Computed values

We ran r²SCAN+rVV10 with HSE06 band edges on antisite As on the Cu sublattice (As_Cu) in CuAsO4 [#12] (remark: further charges may be stable) and found that its unpaired electrons (charge +2) is 0.00, its unpaired electrons (charge +1) is 1 and its unpaired electrons (charge 0) is 0.00.
When antisite Al on the Nb sublattice (Al_Nb) in cubic double perovskite Sr2AlNbO6 is calculated with r²SCAN with HSE06 band edges, the unpaired electrons (charge +1) is 1, the unpaired electrons (charge 0) is 0.00, the unpaired electrons (charge -1) is 1 and the unpaired electrons (charge -2) is 0.00.
We ran r²SCAN with HSE06 band edges on S on In's site in LaInS3 [Pnma] (remark: further charges may be stable) and found that its unpaired electrons (charge +2) is 1 and its unpaired electrons (charge +1) is 0.00.
We ran r²SCAN with HSE06 band edges on a Co-for-Mg substitution (Co_Mg) in MgTa2O6 [#60] (remark: further charges may be stable) and found that its unpaired electrons (charge +3) is 2, its unpaired electrons (charge +2) is 1, its unpaired electrons (charge 0) is 3 and its unpaired electrons (charge -1) is 2.
We ran r²SCAN with HSE06 band edges on a Co-for-Ge substitution (Co_Ge) in Ag4HgGe2S7 [#9] (at (0.35, 0.33, 0.78), Wyckoff 4a) and found that its unpaired electrons (charge +1) is 0.00, its unpaired electrons (charge 0) is 3, its unpaired electrons (charge -1) is 4 and its unpaired electrons (charge -2) is 3.
When a B-for-C substitution (B_C) in 6H-SiC [#186] (2b site (1/3, 2/3, 0.04)) is calculated with r²SCAN with HSE06 band edges, the unpaired electrons (charge +1) is 0.00, the unpaired electrons (charge 0) is 1 and the unpaired electrons (charge -1) is 0.00.
When a Sb vacancy (V_Sb) in AlSnSbO6 [#163] is calculated with r²SCAN with HSE06 band edges (remark: further charges may be stable), the unpaired electrons (charge +3) is 2, the unpaired electrons (charge +2) is 1, the unpaired electrons (charge 0) is 1, the unpaired electrons (charge -1) is 2, the unpaired electrons (charge -3) is 2 and the unpaired electrons (charge -4) is 1.
We ran r²SCAN with HSE06 band edges on a Ge vacancy (V_Ge) in β-Ge3N4 [#176] and found that its unpaired electrons (charge 0) is 0.00, its unpaired electrons (charge -1) is 1, its unpaired electrons (charge -2) is 0.00, its unpaired electrons (charge -3) is 1 and its unpaired electrons (charge -4) is 0.00.
When a Te vacancy (V_Te) in Ag2CdSiTe2Se2 [#5] is calculated with r²SCAN+rVV10 with HSE06 band edges, the unpaired electrons (charge +2) is 0.00, the unpaired electrons (charge 0) is 0.00, the unpaired electrons (charge -1) is 1 and the unpaired electrons (charge -2) is 0.00.
When B vacancy in BiSc(BO3)2 [R-3] is calculated with r²SCAN with HSE06 band edges (remark: further charges may be stable), the unpaired electrons (charge +2) is 1, the unpaired electrons (charge +1) is 0.00 and the unpaired electrons (charge -3) is 0.00.
When a Li-for-Zn substitution (Li_Zn) in ZnGa2GeN4 [#121] is calculated with r²SCAN with HSE06 band edges (remark: further charges may be stable), the unpaired electrons (charge 0) is 1 and the unpaired electrons (charge -1) is 0.00.
We ran r²SCAN with HSE06 band edges on S on N's site in MgCN2 [P63/mmc] and found that its unpaired electrons (charge +1) is 0.00, its unpaired electrons (charge 0) is 1, its unpaired electrons (charge -1) is 0.00, its unpaired electrons (charge -2) is 1 and its unpaired electrons (charge -3) is 0.00.
We ran r²SCAN with HSE06 band edges on a Cs vacancy (V_Cs) in CsTaB2O6 [#31] (remark: further charges may be stable) and found that its unpaired electrons (charge 0) is 1 and its unpaired electrons (charge -1) is 0.00.
We ran r²SCAN with HSE06 band edges on a Ge vacancy (V_Ge) in CaGeO3 garnet (crystallographic site 4b, atomic coordinates (0, 0.25, 0.62)) and found that its unpaired electrons (charge -3) is 1 and its unpaired electrons (charge -4) is 0.00.
When a S-for-Cl substitution (S_Cl) in Ca(OH)Cl [#186] is calculated with r²SCAN with HSE06 band edges (remark: further charges may be stable), the unpaired electrons (charge +3) is 0.00, the unpaired electrons (charge +1) is 0.00, the unpaired electrons (charge 0) is 1 and the unpaired electrons (charge -1) is 0.00.
When a F-for-O substitution (F_O) in garnet-type Ca3In2Si3O12 is calculated with r²SCAN with HSE06 band edges, the unpaired electrons (charge +1) is 0.00, the unpaired electrons (charge 0) is 1 and the unpaired electrons (charge -1) is 0.00.
When antisite N on the Si sublattice (N_Si) in BaSi6ON8 [#44] (atomic position 8e: 0.2, 0.34, 0.97) is calculated with r²SCAN with HSE06 band edges (remark: further charges may be stable), the unpaired electrons (charge +1) is 0.00, the unpaired electrons (charge 0) is 1, the unpaired electrons (charge -1) is 0.00, the unpaired electrons (charge -2) is 1 and the unpaired electrons (charge -3) is 0.00.
We ran r²SCAN with HSE06 band edges on a Li-for-Ca substitution (Li_Ca) in CaZrGeO5 [#2] (remark: further charges may be stable) and found that its unpaired electrons (charge +2) is 1, its unpaired electrons (charge 0) is 1 and its unpaired electrons (charge -1) is 0.00.
When antisite W on the Mg sublattice (W_Mg) in double perovskite Sr2MgWO6 [#87] is calculated with r²SCAN with HSE06 band edges, the unpaired electrons (charge +4) is 0.00, the unpaired electrons (charge +1) is 3 and the unpaired electrons (charge 0) is 0.00.
We ran r²SCAN with HSE06 band edges on C on N's site in YSc5N6 [C2/m] (site 4i at 0.26 0 0.74) and found that its unpaired electrons (charge 0) is 1 and its unpaired electrons (charge -1) is 0.00.
We ran r²SCAN with HSE06 band edges on a native Nb interstitial (Nb_i) in β-BiNbO4 (remark: further charges may be stable) and found that its unpaired electrons (charge +5) is 0.00, its unpaired electrons (charge +4) is 1, its unpaired electrons (charge +3) is 0.00, its unpaired electrons (charge 0) is 1 and its unpaired electrons (charge -1) is 0.00.
We ran r²SCAN with HSE06 band edges on an Al vacancy (V_Al) in AlN [#136] and found that its unpaired electrons (charge -2) is 1 and its unpaired electrons (charge -3) is 0.00.
We ran r²SCAN with HSE06 band edges on a Ti-for-Nb substitution (Ti_Nb) in BaNbSbO6 [#163] and found that its unpaired electrons (charge +1) is 0.00, its unpaired electrons (charge 0) is 1 and its unpaired electrons (charge -1) is 0.00.
We ran r²SCAN with HSE06 band edges on N on O's site in SnGeO4 [Cmmm] (site 4h at 0.21 0 0.5) (remark: further charges may be stable) and found that its unpaired electrons (charge 0) is 1 and its unpaired electrons (charge -1) is 0.00.
We ran r²SCAN with HSE06 band edges on a Fe-for-Mg substitution (Fe_Mg) in 1:2 ordered perovskite Ba3MgTa2O9 (remark: further charges may be stable) and found that its unpaired electrons (charge +3) is 3, its unpaired electrons (charge +1) is 5, its unpaired electrons (charge 0) is 4 and its unpaired electrons (charge -1) is 3.
When antisite Cu on the Cd sublattice (Cu_Cd) in stannite Cu2CdSnS4 is calculated with r²SCAN with HSE06 band edges, the unpaired electrons (charge 0) is 1 and the unpaired electrons (charge -1) is 0.00.
We ran r²SCAN+rVV10 with HSE06 band edges on I on Te's site in pyrite-type MgTe2 [Pa-3] and found that its unpaired electrons (charge +1) is 0.00, its unpaired electrons (charge 0) is 1 and its unpaired electrons (charge -1) is 0.00.
When a Mn-for-Zn substitution (Mn_Zn) in Zn2SeS [#160] (at (0, 0, 0), Wyckoff 3a) is calculated with r²SCAN with HSE06 band edges, the unpaired electrons (charge 0) is 5.
When a N-for-O substitution (N_O) in KSnO(PO4) [#33] (at (0.01, 0.49, 0.42), Wyckoff 4a) is calculated with r²SCAN with HSE06 band edges, the unpaired electrons (charge +2) is 1, the unpaired electrons (charge +1) is 0.00, the unpaired electrons (charge 0) is 1 and the unpaired electrons (charge -1) is 0.00.
We ran r²SCAN with HSE06 band edges on a Cr-for-Sn substitution (Cr_Sn) in Be2SnSiAs4 [#82] and found that its unpaired electrons (charge 0) is 2 and its unpaired electrons (charge -1) is 3.
We ran r²SCAN with HSE06 band edges on Cr on Ga's site in BaGaSnH [P3m1] and found that its unpaired electrons (charge 0) is 3, its unpaired electrons (charge -1) is 4 and its unpaired electrons (charge -2) is 5.
We ran r²SCAN with HSE06 band edges on an O-for-N substitution (O_N) in Zn2TaN3 [#36] (crystallographic site 8b, atomic coordinates (0.16, 0.17, 0.38)) and found that its unpaired electrons (charge +1) is 0.00, its unpaired electrons (charge 0) is 1 and its unpaired electrons (charge -1) is 0.00.